SCAN gives an Al-for-Hg substitution (Al$_{\mathrm{Hg}}$) in HgRbSbSe$_3$ (P2$_1$/c, #14) (substituted fraction x = 1/4) (remark: doubtful: it includes the strain energy of another functional's geometry) a substitution energy of -1.4 eV.